tetragonal BaPbSr$_2$Ti$_4$O$_{12}$ (P4/mmm) / MACE-MPA-0+D3(BJ) (machine-learned potential) (remark: doubtful: the cell and its end members may not have kept one structure) / mixing enthalpy with respect to P4/mmm BaSrTi$_2$O$_6$ and P4/mmm PbSrTi$_2$O$_6$: -3.200 meV atom⁻¹